Computed values

[PET-OMAD-S (machine-learned potential)] MgPb4SSe4 (I4/m), +1% biaxial strain in the (001) plane: ΔE vs. the undeformed cell = 2.158 meV atom⁻¹, average of the two in-plane principal stresses (tension taken as positive) = 1.266 GPa